First-principles data

Within r²SCAN, SrFe4Si6 [I-42m] is found to have a nearest neighbours (Fe–Si) of 2.23 Å and a nearest neighbours (Sr–Si) of 3.02 Å.
Within r2SCAN+U, Mn₂K₃Br₂F₅ [I4/mmm] is found to have a nearest neighbours (Mn–F) of 2.07 Å, a nearest neighbours (Mn–Br) of 2.66 Å and a nearest neighbours (K–F) of 2.92 Å.
C₆H₄CuN₄O₂ [P2₁2₁2₁] was studied in r2SCAN+rVV10, where its nearest neighbours (C–H) equals 1.08 Å, its nearest neighbours (N–N) equals 1.15 Å, its nearest neighbours (C–O) equals 1.26 Å, its nearest neighbours (C–N) equals 1.34 Å, its nearest neighbours (C–C) equals 1.39 Å and its nearest neighbours (Cu–O) equals 1.95 Å.
IrSHSe [P3m1] was studied in r2SCAN+rVV10, where its nearest neighbours (H–S) equals 1.36 Å, its nearest neighbours (Ir–S) equals 2.36 Å and its nearest neighbours (Ir–Se) equals 2.51 Å.
Zr₂Fe intermetallic [I4/mcm] was studied in r²SCAN, where its nearest neighbours (Fe–Fe) equals 2.60 Å and its nearest neighbours (Zr–Fe) equals 2.80 Å.
Within r²SCAN, MoRhPt6 [C2/m] is found to have a nearest neighbours (Mo–Pt) of 2.72 Å, a nearest neighbours (Pt–Pt) of 2.73 Å and a nearest neighbours (Rh–Pt) of 2.76 Å.
the rubidium copper rhodium chloride RbCuRhCl₆ [C2] was studied in r2SCAN+U+rVV10, where its nearest neighbours (Cu–Cl) equals 2.33 Å, its nearest neighbours (Rh–Cl) equals 2.33 Å and its nearest neighbours (Rb–Cl) equals 3.22 Å.
Within r²SCAN, the calcium zinc silicide Ca₂ZnSi₃ [Fmmm] is found to have a nearest neighbours (Si–Si) of 2.33 Å, a nearest neighbours (Zn–Si) of 2.33 Å, a nearest neighbours (Ca–Si) of 3.16 Å and a nearest neighbours (Ca–Zn) of 3.20 Å.
Ce2Br3Cl2 [C2/m] was studied in r2SCAN+U, where its nearest neighbours (Ce–Cl) equals 2.91 Å and its nearest neighbours (Ce–Br) equals 3.10 Å.
Within r2SCAN+rVV10, GdYBr3 [C2/m] is found to have a nearest neighbours (Gd–Br) of 2.87 Å and a nearest neighbours (Y–Br) of 2.90 Å.
Ba₃Au₂Zn₂ intermetallic [Immm] was studied in r²SCAN, where its nearest neighbours (Zn–Zn) equals 2.63 Å, its nearest neighbours (Au–Zn) equals 2.71 Å and its nearest neighbours (Ba–Zn) equals 3.39 Å.
Within r²SCAN, the calcium cerium plutonium nitride Ca₃Ce₂PuN₆ [C2/m] is found to have a nearest neighbours (Pu–N) of 2.34 Å, a nearest neighbours (Ce–N) of 2.41 Å and a nearest neighbours (Ca–N) of 2.57 Å.
Within r²SCAN, AgTlSO₄ [P6₃] is found to have a nearest neighbours (S–O) of 1.48 Å, a nearest neighbours (Ag–O) of 2.30 Å and a nearest neighbours (Tl–O) of 2.93 Å.
V₂CuTe₂O₁₀ [P1̄] was studied in r²SCAN, where its nearest neighbours (V–O) equals 1.63 Å, its nearest neighbours (Te–O) equals 1.90 Å and its nearest neighbours (Cu–O) equals 1.92 Å.
BaRhIn₃Sn intermetallic [Pmma] was studied in r²SCAN, where its nearest neighbours (Rh–In) equals 2.58 Å, its nearest neighbours (Rh–Sn) equals 2.88 Å and its nearest neighbours (Ba–Rh) equals 3.49 Å.
La4Mg3Co2 [P2/m] was studied in r²SCAN, where its nearest neighbours (Co–Co) equals 2.38 Å, its nearest neighbours (La–Co) equals 2.84 Å, its nearest neighbours (Mg–Mg) equals 3.19 Å and its nearest neighbours (Mg–Co) equals 3.21 Å.
Within r²SCAN, the thallium indium fluoride Tl₄InF₅ [I4] is found to have a nearest neighbours (In–F) of 2.16 Å and a nearest neighbours (Tl–F) of 2.55 Å.
Within r²SCAN, lanthanum scandate [P6₃/mmc] is found to have a nearest neighbours (Sc–O) of 2.02 Å and a nearest neighbours (La–O) of 2.41 Å.
Within r2SCAN+rVV10, the rubidium potassium silver antimonide Rb₃KAg₂Sb₂ [Pm] is found to have a nearest neighbours (Ag–Sb) of 2.69 Å, a nearest neighbours (K–Sb) of 3.63 Å, a nearest neighbours (Rb–Sb) of 3.64 Å, a nearest neighbours (Rb–K) of 3.66 Å and a nearest neighbours (Rb–Rb) of 3.69 Å.
the zirconium iron sulfide Zr₆FeS₂ [Pnnm] was studied in r²SCAN, where its nearest neighbours (Zr–Fe) equals 2.63 Å and its nearest neighbours (Zr–S) equals 2.65 Å.
Within r2SCAN+U+rVV10, NaMnInBr4 [P21/m] is found to have a nearest neighbours (Mn–Br) of 2.49 Å, a nearest neighbours (Na–Br) of 2.93 Å and a nearest neighbours (In–Br) of 3.14 Å.
Within r2SCAN+rVV10, CsBCl₃ [Pnnm] is found to have a nearest neighbours (B–B) of 1.70 Å, a nearest neighbours (B–Cl) of 1.90 Å and a nearest neighbours (Cs–Cl) of 3.50 Å.
Within r²SCAN, the barium scandium plutonium oxide Ba₃ScPu₂O₉ [P3̄m1] is found to have a nearest neighbours (Sc–O) of 2.11 Å, a nearest neighbours (Pu–O) of 2.14 Å and a nearest neighbours (Ba–O) of 2.96 Å.
Within r2SCAN+U+rVV10, the silver copper chloride Ag₂Cu₂Cl₅ [P2₁/m] is found to have a nearest neighbours (Cu–Cl) of 2.18 Å and a nearest neighbours (Ag–Cl) of 2.63 Å.